First-principles data

At the HSE06, on r²SCAN's cells level, hexagonal InPaF6 [P-6] shows a HSE06 gap's slope with pressure of -365.5 meV per GPa and a slope of the HSE06 band gap with the logarithm of the volume of 4.31 eV.

At the HSE06, on r²SCAN+rVV10's cells level, tetragonal Cs2NiI4 [P4/mmm] shows a HSE06 gap's slope with pressure of -216.8 meV per GPa.

According to HSE06, on r²SCAN+rVV10's cells, vacancy-ordered double perovskite Cs2PtI6 has a HSE06 gap's slope with pressure of -208.7 meV per GPa.

At the HSE06, on r²SCAN+rVV10's cells level, orthorhombic CsYMgTe2Se [Cmcm] shows a HSE06 gap's slope with pressure of -115.3 meV per GPa and a slope of the HSE06 band gap with the logarithm of the volume of 2.64 eV.

At the HSE06, on r²SCAN+rVV10's cells level, cubic KAt [Pm-3m] shows a HSE06 gap's slope with pressure of 100.0 meV per GPa.

At the HSE06, on r²SCAN+rVV10's cells level, orthorhombic K5NaO2Br2 [Amm2] shows a HSE06 gap's slope with pressure of 87.9 meV per GPa.

At the HSE06, on r²SCAN+rVV10's cells level, vacancy-ordered double perovskite Cs2TeBr6 shows a HSE06 gap's slope with pressure of -157.7 meV per GPa.

According to HSE06, on r²SCAN's cells, orthorhombic Ca2Sn has a HSE06 gap's slope with pressure of -145.3 meV per GPa.

At the HSE06, on r²SCAN+rVV10's cells level, orthorhombic SrAu2GeSe4 [I222] shows a HSE06 gap's slope with pressure of -226.2 meV per GPa.

According to HSE06, on r²SCAN's cells, tetragonal Tl2CdGeSe4 [I-42m] has a HSE06 gap's slope with pressure of -112.6 meV per GPa.

At the HSE06, on r²SCAN+rVV10's cells level, rhombohedral Cs5AuAs2 [R-3m] shows a HSE06 gap's slope with pressure of -93.3 meV per GPa.

At the HSE06, on r²SCAN+rVV10's cells level, hexagonal Cs3SeS2 [P-62m] shows a HSE06 gap's slope with pressure of -197.7 meV per GPa.

At the HSE06, on r²SCAN+rVV10's cells level, zinc-blende AgI shows a HSE06 gap's slope with pressure of -5.9 meV per GPa.

At the HSE06, on r²SCAN's cells level, orthorhombic InBF4 [Pnma] shows a HSE06 gap's slope with pressure of -103.7 meV per GPa and a slope of the HSE06 band gap with the logarithm of the volume of 1.89 eV.

At the HSE06, on r²SCAN's cells level, orthorhombic Ba2BeAs2 [Cmce] shows a HSE06 gap's slope with pressure of -43.3 meV per GPa.

According to HSE06, on r²SCAN's cells, Ca2C3 [P21/c] has a HSE06 gap's slope with pressure of 1.4 meV per GPa.

At the HSE06, on r²SCAN's cells level, Rb2MgCdBr6 [P4/m] shows a HSE06 gap's slope with pressure of 178.1 meV per GPa and a slope of the HSE06 band gap with the logarithm of the volume of -5.00 eV.

At the HSE06, on r²SCAN's cells level, tetragonal CsNa2Pb2Cl7 [I4/mmm] shows a HSE06 gap's slope with pressure of -147.4 meV per GPa and a slope of the HSE06 band gap with the logarithm of the volume of 3.01 eV.

At the HSE06, on r²SCAN's cells level, CuBe2AlSe4 [I-4] shows a HSE06 gap's slope with pressure of -20.1 meV per GPa.

According to HSE06, on r²SCAN+rVV10's cells, orthorhombic K2NaS3 [Amm2] has a HSE06 gap's slope with pressure of -23.6 meV per GPa.

At the HSE06, on r²SCAN's cells level, tetragonal Rb2MgHgBr6 [P4/m] shows a HSE06 gap's slope with pressure of 126.0 meV per GPa and a slope of the HSE06 band gap with the logarithm of the volume of -3.45 eV.